{"compound": "SrCa₃Sn₄O₁₂", "space_group": "Pm", "method": "r²SCAN+rVV10", "bulk modulus [GPa]": 169}
{"compound": "La₂CoGaO₆", "space_group": "R3̄", "method": "r²SCAN+rVV10", "density-of-states mass of the electrons [mₑ]": 2.34, "density-of-states mass of the holes [mₑ]": 8.48, "electrons' least distance to the next band, among the states near their edge [eV]": 1.17, "electron mass in the lightest direction [mₑ]": 1.08, "electron mass in the heaviest direction [mₑ]": 1.17, "distance from the electrons' edge to the other spin's [eV]": 0.00}